First-principles data

| Crystal | Case | Theory | Remark | Result |
|---|---|---|---|---|
| crystalline Zr3AlC4 on amorphous Al2O3 with 2 O/nm² between them | - | r2SCAN meta-GGA | a learned potential made the glass | Φ_m of the separated electrode 4.245 eV; work of separation with slabs frozen at the interface geometry 2.967 J/m2 |
| chlorine interstitial at the WSi2(110)/Si(111) interface | 1.95 x 10^14 cm^-2 | HSE06 hybrid DFT | another sort of site lies lower; the contact is strongly strained; a lone dopant may differ; an idealized interface; the same calculation in r2SCAN failed its lab check | E(impurity in WSi2) − E(impurity in Si) 7.28 eV |
| CrSr/silica | - | r²SCAN with HSE06 band edges | a learned potential made the glass; doubtful | Schottky barrier height for holes 6.19 eV |
| Ge4As2Te7(0001) covered by bismuth trifluoride (101) | - | r²SCAN+rVV10 | - | work of separation (WoS) 0.28 J/m2; shortest nearest-neighbor distance across the interface 3.02 Å; dipole potential step across the interface 0.26 eV |
| gold(111) on a lithium fluoride (110) (rock salt structure) substrate | - | r²SCAN+rVV10 with HSE06 band edges | - | Schottky barrier height for electrons 6.98 eV |
| Se in place of Si at the interface of TiSi(010) on Si(110) | 0.8×10¹⁴ per cm² | r2SCAN meta-GGA | the contact is strongly strained; an idealized interface; this method failed its lab check | dopant segregation energy (interface minus Si bulk) -2.36 eV; E_seg (relative to bulk TiSi) -1.70 eV |
| scandium(0001) contact to 1L-phosphorene | - | r²SCAN+rVV10 with HSE06 band edges | the sheet didn't stay whole; this method failed a lab check: a barrier's change between two contacts, against spectra | Schottky barrier height for electrons 0.636 eV; Schottky barrier height for holes 0.881 eV |
| junction between SrZrxSn1−xO3 (x = 0.5) and SrZrxSn1−xO3 (x = 0.75) on a (001) SrZr0.5Sn0.5O3 substrate | - | a dielectric-dependent hybrid+SOC | - | VBO (SrZr0.5Sn0.5O3 relative to SrZr0.75Sn0.25O3) -0.096 eV; calculated band gap of SrZr0.5Sn0.5O3 6.703 eV; calculated band gap of SrZr0.75Sn0.25O3 6.281 eV |
| In2Se3-tet/tellurium dioxide van der Waals heterostructure | - | r²SCAN+rVV10 with HSE06 band edges | - | CBO (In2Se3-tet relative to TeO2) -1.038 eV |
| hafnium nitride iodide/platinum diselenide van der Waals heterostructure | - | r²SCAN+rVV10 | - | areal binding energy 14.75 meV Å⁻²; interlayer spacing 3.639 Å; interlayer dipole step -0.159 eV |
| Pnma SrIn2O4(100) on R-3m Al4C3(0001) | - | r²SCAN+rVV10 with HSE06 band edges | - | VBO (SrIn2O4 relative to Al4C3) -2.02 eV; CBO (SrIn2O4 relative to Al4C3) -0.68 eV |
| P63/mmc Zr3Al3C5(0001) on I41/amd ScPO4(100) | - | r²SCAN+rVV10 | this method failed a lab check: work of separation | work of separation (WoS) 1.59 J/m2 |
| PtSb(10-10) contact on aluminum fluoride (11-20) | - | r²SCAN+rVV10 with HSE06 band edges | this method failed a lab check: a barrier's change between two metals on one substrate | Schottky barrier height for electrons 2.90 eV; Schottky barrier height for holes 7.84 eV |
| Ti3In/hafnium oxide | - | r²SCAN with HSE06 band edges | a learned potential made the glass; doubtful | Schottky barrier height for holes 4.211 eV |
| palladium ditelluride (0001) contact on copper indium oxide (11-20) | - | r²SCAN+rVV10 with HSE06 band edges | this method failed a lab check: a barrier's change between two metals on one substrate | Schottky barrier height for electrons 0.79 eV; Schottky barrier height for holes 0.89 eV |
| Y3Si5(0001)/Si(111) contact with Bi dopant atoms on interfacial Si sites | 1.3 x 10^14 cm^-2 | HSE06 hybrid DFT | a lone dopant may differ; an idealized interface; the same calculation in r2SCAN failed its lab check | energy change on moving the impurity from the main interface site to a substitutional site in the silicon interior 0.79 eV; energy at the substitutional site in the third Si atomic layer relative to the main interface site 0.76 eV; E(Si site, 1st atomic layer of Si) − E(main interface site) 0.00 eV; solute energy relative to the main interface site (substituted for Si, second atomic layer on the Y3Si5 side) 0.07 eV; energy for Si-site substitution in the Y3Si5 interior with respect to the main interfacial site -0.58 eV |
| P63mc BeO(10-10) on R-3m RbSmS2(10-14) | - | r²SCAN+rVV10 with HSE06 band edges | 4f levels left out | VBO (BeO relative to RbSmS2) -2.44 eV; CBO (BeO relative to RbSmS2) 4.07 eV |
| ruthenium monosilicide (110) covered by Ru2Si(001) | - | r²SCAN+rVV10 | - | shortest nearest-neighbor distance across the interface 2.28 Å; dipole potential step across the interface -0.53 eV |
| aluminum(001) on a sodium fluoride (110) (rock salt structure) substrate | - | r²SCAN+rVV10 | this method failed a lab check: a work of adhesion's change between two substrates | interfacial cleavage energy 0.53 J/m2; work of adhesion W_ad (at most 2γ_metal) 0.53 J/m2; contact angle 124 deg |
| tetragonal molybdenum dioxide (100) covered by samarium(0001) | - | r²SCAN+rVV10 | - | work of separation (WoS) 3.41 J/m2; shortest nearest-neighbor distance across the interface 2.18 Å; contact potential difference -2.89 eV |
| La0.9Hf0.1O1.55/silicon insulator-semiconductor interface | - | r²SCAN with hybrid band edges | a learned potential made the glass; this method failed its lab check | electron tunneling barrier 1.825 eV; hole tunneling barrier 2.216 eV |
| SiC2N4(110) covered by aluminum(110) | - | r²SCAN+rVV10 | - | shortest nearest-neighbor distance across the interface 1.96 Å; dipole potential step across the interface 0.00 eV |
| monolayer SnO on PdTe2 | - | r²SCAN+rVV10 | - | unrelaxed interfacial cleavage energy 0.262 J/m2; interfacial spacing 3.348 Å; contact work function 4.813 eV; sheet-induced vacuum level shift -0.488 eV |
| thallium(10-10) contact to 1L-InSe | - | r²SCAN+rVV10 | - | unrelaxed interfacial cleavage energy 0.365 J/m2; interfacial spacing 2.866 Å; contact work function 3.677 eV; sheet-induced vacuum level shift 0.525 eV |
| platinum silicide deposited on silicon(110), with C segregation | - | r²SCAN with HSE06 band edges | this method failed its lab check | Schottky barrier height for electrons 0.80 eV; Schottky barrier height for holes 0.32 eV |
| scandium fluoride (100) covered by BaMg2Sb2(0001) | - | r²SCAN+rVV10 | - | work of separation (WoS) 0.73 J/m2; shortest nearest-neighbor distance across the interface 1.88 Å; dipole potential step across the interface -1.15 eV |
| crystalline molybdenum/alumina, with 2 O/nm² at the interface | - | r2SCAN meta-GGA | a learned potential made the glass; this method failed its lab check | effective work function 4.348 eV |
| Ti3Zr/zirconia | - | r²SCAN with HSE06 band edges | a learned potential made the glass; doubtful | Schottky barrier height for holes 4.19 eV |
| R-3m PtCoO2(11-20) on I4/mmm Ba2PbO4(001) | - | r²SCAN+rVV10 | this method failed a lab check: work of separation | work of separation (WoS) 1.79 J/m2 |
| crystalline IrV/alumina, with 7 O/nm² at the interface | - | r²SCAN with HSE06 band edges | a learned potential made the glass; doubtful | Schottky barrier height for holes 3.031 eV |
| NbTa/hafnium oxide | - | r2SCAN meta-GGA | a learned potential made the glass | Φ_m of the separated electrode 3.773 eV; work of separation with slabs frozen at the interface geometry 3.357 J/m2 |
| Rh2Si deposited on silicon(001), with La segregation | - | r²SCAN with HSE06 band edges | this method failed its lab check | Schottky barrier height for electrons 0.53 eV; Schottky barrier height for holes 0.59 eV |